DFT results

WC predicts that LuTaSe4 in P2/c (at 1 GPa) has a calculated band gap of 0.5 eV.